Computed values

Q: What does HSE06 on r²SCAN geometries give for an O atom (bonded to 1 In, 1 Ga and 2 Zn; 2.83 Å from the defect) at an O vacancy (charge 0; the missing O was bonded to 1 In, 2 Ga and 1 Zn; nearest metals Ga at 1.5 Å, In at 1.9 Å, Zn at 2.0 Å, Ga at 2.4 Å and In at 3.2 Å) in a-InGaZnO (In:Ga:Zn = 2:1:3) (remark: such values missed their lab check; a learned potential made the glass)?
A: The quadrupole coupling C_Q of ¹⁷O is 2.09 MHz.

Q: What does RPBE//r²SCAN+rVV10 give for the etch step CH3F(g) → CH3 (on 3 Mo) + F (on 3 Mo) (CH3F breaking its C-F bond) on Mo(110) at zero adsorbate coverage (1.12 nm² slab cell) (remark: not checked against measurements; its electronic state is in doubt)?
A: The activation barrier (from the adsorbed state) is 1.01 eV and the overall barrier (largest rise from any state to a later one) is 1.11 eV.

Task: estimate the r²SCAN+rVV10 result for the reaction GeH4(g) → GeH3* + H* (dissociative adsorption) at the two atoms of one dimer (bare Si and bare Si) on bare Si(001)-2×1 surface with one Sb atom buried just below the reaction site (in-plane supercell area 2.36 nm²).
Answer: zero-point correction to the activation barrier (from the adsorbed state) -0.03 eV, zero-point correction to the transition-state energy (relative to the separated reactants) 0.00 eV, zero-point correction to the adsorption energy before reaction 0.03 eV and zero-point correction to the reaction energy (from the separated reactants to the product) 0.06 eV

Q: What does r2SCAN give for a self-supporting film (orientation (0001), thickness 1.08 nm) of Os [#194] (5-atomic-layer-thick film)?
A: The density of states at the Fermi level is 1.08 states/(eV atom).

Q: What does r²SCAN+rVV10 give for the etch step *Hf + *NH2 + HF(g) + NH3(g) → *Hf-F + NH3(g) + NH3(g) (HF turning NH2 into NH3, with NH3 as the proton's relay) on monoclinic HfO₂(001) after amination, with 3.8 bridging NH₂ and 3.8 bridging OH per nm² (1.06 nm² slab cell) (remark: not checked against measurements; a lower path may exist; the surface is metastable, as it has a lower form)?
A: The activation barrier (from the adsorbed state) is 0.08 eV, the transition-state energy (relative to the separated reactants) is -1.39 eV and the reverse barrier (from the adsorbed products) is 0.61 eV.

Task: estimate the RPBE ΔSCF on r²SCAN+rVV10 geometries result for a surface Ru atom (bonded to 6 Al and 4 Ru, and to C of the adsorbate; 0.1 Å above the adsorbate-free surface's top heavy atom; one of 2 alike) beside intact adsorbed CH3 on bare RuAl(110) (coverage 1.00 per nm²) (remark: its lab check passed, but had no case like this).
Answer: core-level Ru 3d5/2 binding-energy shift (relative to the substrate's own line) 0.08 eV

Q: What does r2SCAN give for a Ga atom (bonded to 5 O; 3.64 Å from the defect) at interstitial H (charge +1; as a hydroxyl; nearest metals Ga at 2.6 Å, In at 2.6 Å, Zn at 2.6 Å, Zn at 2.9 Å and Ga at 3.2 Å) in glassy InGaZnO₄ (remark: not checked against measurements; a learned potential made the glass; includes a lasting rearrangement of the glass; without the cell's charged background, about 0.2 eV higher per unit of positive charge; with the core hole its sign may differ)?
A: The initial-state Ga 1s binding-energy shift (relative to its element's mean in the defect-free film) is -0.23 eV and the initial-state Ga 1s binding-energy shift (relative to the same atom without the defect) is -0.14 eV.

Q: What does r²SCAN on r²SCAN+rVV10 geometries give for a surface Ru atom (bonded to 9 Ru, and to Br of the adsorbate; 1.2 Å below the adsorbate-free surface's top heavy atom; one of 4 alike) beside reacted SiBr4 (split into Br2Si (on O and Ru) and 2 × Br (on Ru)) on Ru(0001)-p(2×2)-O (θ = 1/4, hcp sites) (adsorbed at an areal density of 0.99/nm²) (remark: other products may be lower)?
A: The Bader charge of Ru (ground state) is 0.08 e, the Bader charge of Ru (with the core hole, counting its charge) is -0.21 e and the range of the initial-state Ru 3d5/2 shifts over the like atoms (highest less lowest) is 0.22 eV.

Q: What does rev-vdW-DF2 give for a CH₃CCHC surface species on NiSi(010) with Ni and Si in the outermost layer (axis lengths b < a < c)?
A: The net Bader charge on the adsorbate is -2.15 e, the work function change on adsorption (one adsorbate per 1.16 nm²) is -0.47 eV and the highest harmonic wavenumber of the adsorbate is 2996 cm-1.

Task: estimate the ωB97M-V//PBE0-D3(BJ) result for the gas-phase reaction CBr3 → CBr2 + Br.
Answer: bond dissociation enthalpy at 298 K 217.4 kJ/mol, Gibbs energy of reaction at 298 K and 1 bar 180 kJ/mol, Gibbs energy of reaction at 500 K and 1 bar 154 kJ/mol and Gibbs energy of reaction at 700 K and 1 bar 128 kJ/mol

Q: What does ωB97M-V//ωB97X-D3(BJ) give for gaseous In(SiH3)3 (name: tris(silyl)indium)?
A: The In 5p share of the extra electron's orbital in the relaxed anion is 61 %, the In 5s share of the extra electron's orbital in the relaxed anion is 11 %, the H 1s share of the extra electron's orbital in the relaxed anion is 10 %, the Si 3p share of the extra electron's orbital in the relaxed anion is 7 %, the share of the extra electron's orbital in the relaxed anion that lies outside the free atoms' occupied shells is 9 % and the root-mean-square radius of the extra electron's orbital in the relaxed anion is 2.3 Å.

Q: What does ωB97M-V//ωB97X-D3(BJ) give for the gas-phase ion-pair dissociation e⁻ + MnCl₂ → MnCl⁺ + Cl⁻ + e⁻ (remark: not checked against measurements)?
A: The thermochemical threshold energy at 0 K is 8.78 eV.

Q: What does r2SCAN give for a Ga atom (bonded to 4 O; 3.72 Å from the defect) at an O vacancy holding one H (charge +1; as H on metal; the missing O was bonded to 2 Ga and 1 Zn; nearest metals Ga at 1.7 Å, Zn at 1.8 Å, Ga at 3.0 Å, Zn at 3.5 Å and Zn at 3.5 Å) in non-crystalline Ga-Zn oxide of metal composition Ga:Zn = 1:5 (remark: such values missed their lab check; a learned potential made the glass; includes a lasting rearrangement of the glass)?
A: The quadrupole coupling C_Q of ⁷¹Ga is 18.0 MHz and the field-gradient asymmetry η is 0.32.

Q: What does HSE06 give for Pd5GaAs [P4/mmm] (r2SCAN structure)?
A: The product ρλ of resistivity and mean free path (constant mean free path, along a) is 41.7 ×10⁻¹⁶ Ω m², the product ρλ of resistivity and mean free path (constant mean free path, along c) is 34.9 ×10⁻¹⁶ Ω m² and the product ρλ of resistivity and mean free path (constant mean free path, from the conductivity's mean over directions) is 39.1 ×10⁻¹⁶ Ω m².

Task: estimate the r²SCAN+rVV10 result for the etch step (*Ge)3GeBr + HBr(g) → (*Ge)2GeBr2 + *GeH (HBr breaking the Ge-Ge back bond) on Ge(111), with one Br on each top Ge atom (1.25 nm² cell) (remark: not checked against measurements).
Answer: adsorption energy before reaction (negative if bound) -0.20 eV and reaction energy (from the separated reactants to the product) 1.97 eV

Q: What does PBEsol give for RP-phase Sr₂ZrO₄ (single-domain P42/ncm phase at 0 K, (001) thin film with +2% in-plane biaxial strain, axes as in the undistorted RP cell, a ≤ b, strain held fixed) (remark: not checked against measurements)?
A: The permittivity between fields of ±1 MV/cm (normal to the film) is 14.1, the polarization induced by 1 MV/cm (normal to the film) is 1.16 μC/cm² and the energy density stored at 1 MV/cm (normal to the film) is 0.58 J/cm³.

Task: estimate the r²SCAN on HSE06 geometries result for the vacancy-Ge pair (V_Si–Ge_Si) in beta-Si₃N₄ (charge -1, spin 1/2, about C1 symmetry, nucleus: N with 2 Si at 1.63 Å, 3.17 Å from the atom with the most spin) (remark: in a test radical the isotropic part was over 25% off the all-electron value).
Answer: isotropic ¹⁴N hyperfine coupling a 10.5 MHz and axial ¹⁴N hyperfine coupling b (A∥ = a + 2b) 2.41 MHz

Task: estimate the HSE06-D3//r²SCAN+rVV10 result for SiMeCl3 adsorbed on Si(100)-(2×1), with one H on each dimer atom (molecular adsorption, coverage 0.85 nm⁻²) (remark: not checked against measurements).
Answer: adsorption energy (negative if bound) -0.46 eV

Task: estimate the rev-vdW-DF2//PBE0-D3(BJ) result for the gas-phase reaction AlH2(CH2CHCH2) → AlH + CH3CHCH2 (remark: the same calculation in ωB97M-V missed its lab check).
Answer: reaction enthalpy at 298 K 133.2 kJ/mol

Q: What does r²SCAN+rVV10 give for the reaction Si-O + HF → Si-F + H-O of one molecule with one Si-O bond in OH-containing amorphous SiO₂ (OH/Si molar ratio 1/6, cell composition Si₃₆O₇₅H₆) (representative scissile bond of 1.62 Å, attacked Si center 4-fold coordinated by O, departing O 2-fold by Si with a bond angle of 142°) (remark: this method missed its lab check on reaction energies; the glass is a bond-switching model)?
A: The reaction energy (from the free gas and the empty glass, negative if favourable) is -0.18 eV.

Task: estimate the r²SCAN+rVV10 result for H₂S adsorbate on a substrate-free MoS₂ monolayer (molecular adsorption, coverage 0.72 nm⁻²) (remark: not checked against measurements).
Answer: adsorption energy (negative if bound) -0.16 eV

Task: estimate the LDA result for polar orthorhombic (Pca21) HfO2 with Mg on 6.25% of the cation sites and compensating vacancies on 3.12% of the O sites ((111) film at 0% biaxial strain, one quasi-random Hf30Mg2O62 cell) (remark: not checked against measurements).
Answer: mean static permittivity (at fixed strain) 20.9, static permittivity normal to the film (at fixed strain) 21.4, mean optical permittivity 5.00, static permittivity along the long axis a (at fixed strain) 18.6, static permittivity along b (at fixed strain) 22.1 and static permittivity along the polar axis c (at fixed strain) 22.2

Task: estimate the PBEsol ΔSCF on r²SCAN geometries result for the vacancy-N pair (V_O–N_O) in rutile GeO₂ (charge +1, atom: O with 3 Ge at 1.76 to 1.87 Å, 3.9 Å from the defect) (remark: such values missed their lab check).
Answer: core-level O 1s binding-energy shift (relative to the perfect crystal) 0.94 eV

Task: estimate the r²SCAN+rVV10 result for the reaction O-H* + RuO4 → O-RuO3(OH)* at a full inhibitor layer of benzotriazole (bound by benzotriazole + OH* → C6H4N3* + H2O; 2.1 per nm²), less one molecule per cell, on amorphous SiO2 with 4.1 OH per nm² (1.45 nm² cell) (remark: one patch of a glass that a learned potential made; the reference layer relaxed to a lower form; the slab has a lower form).
Answer: Bader charge of the reacting H atom at the transition state 0.65 e and Bader charge of the reacting Ru atom at the transition state 2.39 e